DFT results

regular Ga–O bond, near-interface, SiO2 on GaN polar faces (0.0 Å into the GaN from interface 1, the Ga face, (0001), of GaN against SiO2, total charge 0, reaction: Ga-O + H2 → Ga-H + H-O) was studied in r2SCAN + transition-state theory with a kT/h prefactor (remark: one path at one site in one model; an end point may not be fully relaxed; not checked against measurements), where its log10(k_reverse [s⁻¹]) at 125 °C, incl. ZPE equals 2.2 and its log10(k_reverse [s⁻¹]) at 400 °C, incl. ZPE equals 6.8. a regular Si-Si bond near the interface of SiO2 on relaxed Si0.25Ge0.75(001) (0.7 Å into the Si0.25Ge0.75 from interface 2, total charge 0, reaction: Si-Si + H2O → Si-OH + H-Si) was studied in HISS + transition-state theory with a kT/h prefactor (remark: one path at one site in one model; the bonds that change differ from those named; not checked against measurements), where its log10(k_reverse [s⁻¹]) at 125 °C, incl. ZPE equals -8.3 and its log10(k_reverse [s⁻¹]) at 400 °C, incl. ZPE equals 0.6. oxygen vacancy near the HfSiO4/Si(001) interface (0.4 Å into the amorphous HfSiO4 from interface 1, the upper (001) face of Si against HfSiO4, total charge +2, reaction: H in the O vacancy + H on a nearby anion → the vacancy + H2) was studied in HSE06 + transition-state theory with a kT/h prefactor (remark: one path at one site in one model; not checked against measurements), where its log10(k_reverse [s⁻¹]) at 125 °C, incl. ZPE equals 4.9 and its log10(k_reverse [s⁻¹]) at 400 °C, incl. ZPE equals 8.4. Within HSE06 + transition-state theory with a kT/h prefactor, a Si dangling bond bonded to two Si atoms and one Ge atom near the SiO2/strained Si0.5Ge0.5(001) interface, Si0.5Ge0.5 at the in-plane lattice constant of Si (0.8 Å into the Si0.5Ge0.5 from interface 2, total charge 0, reaction: Si-H + HF → Si-F + H2) (remark: one path at one site in one model; not checked against measurements) is found to have a log10(k_reverse [s⁻¹]) at 125 °C, incl. ZPE of -8.8 and a log10(k_reverse [s⁻¹]) at 400 °C, incl. ZPE of 0.3. a Ge dangling bond (backed by two Ge and one O) near the interface of SiO2 on Ge(001) (0.6 Å into the Ge from interface 1, total charge 0, reaction: Ge• + HCl → Ge-Cl + H) was studied in LC-ωPBE + transition-state theory with a kT/h prefactor (remark: one path at one site in one model; a route with other bond changes is lower; the released atom ends up bonded, not free; an end point may not be fully relaxed; may include a change elsewhere in the stack; more than one step, with one saddle converged; not checked against measurements), where its log10(k_reverse [s⁻¹]) at 125 °C, incl. ZPE equals -1.5 and its log10(k_reverse [s⁻¹]) at 400 °C, incl. ZPE equals 4.6. an O dangling bond (backed by two Al) near the interface of amorphous Al2O3 on monolayer MoS2 (1.6 Å into the amorphous Al2O3 from interface 1, total charge 0, reaction: O-H + H′2 → O-H′ + HH′) was studied in HISS + transition-state theory with a kT/h prefactor (remark: one path at one site in one model; an end point may not be fully relaxed; not checked against measurements), where its log10(k_reverse [s⁻¹]) at 125 °C, incl. ZPE equals -6.6 and its log10(k_reverse [s⁻¹]) at 400 °C, incl. ZPE equals 1.6. Within LC-ωPBE + transition-state theory with a kT/h prefactor, an O vacancy near the interface of a-SiO2 on ML MoS2 (8.0 Å into the amorphous SiO2 from interface 1, total charge 0, reaction: Si-Si + a free H atom → Si• + H-Si, or a bridge of H) (remark: one path at one site in one model; may include a change elsewhere in the stack; not checked against measurements) is found to have a log10(k_reverse [s⁻¹]) at 125 °C, incl. ZPE of -6.9 and a log10(k_reverse [s⁻¹]) at 400 °C, incl. ZPE of 1.4. threefold-coordinated Si atom bonded to two Si and one O, close to the Al2O3/Si(001) interface (0.6 Å into the Si from interface 1, the upper (001) face of Si against Al2O3, total charge 0, reaction: Si-H + NH3 → Si-NH2 + H2) was studied in HSE06 + transition-state theory with a kT/h prefactor (remark: one path at one site in one model; the bonds that change differ from those named; the products have a lower arrangement; not checked against measurements), where its log10(k_reverse [s⁻¹]) at 125 °C, incl. ZPE equals 6.1 and its log10(k_reverse [s⁻¹]) at 400 °C, incl. ZPE equals 9.1. a dangling bond of O3≡Si• type near the SiO2/Si0.75Ge0.25(001) interface (Si0.75Ge0.25 strained to Si) (3.6 Å into the amorphous SiO2 from interface 2, total charge 0, reaction: Si• + NH3 → Si-NH2 + H) was studied in HSE06 + transition-state theory with a kT/h prefactor (remark: one path at one site in one model; the bonds that change differ from those named; more than one step, with one saddle converged; the products have a lower arrangement; not checked against measurements), where its log10(k_reverse [s⁻¹]) at 125 °C, incl. ZPE equals 9.9 and its log10(k_reverse [s⁻¹]) at 400 °C, incl. ZPE equals 11.4.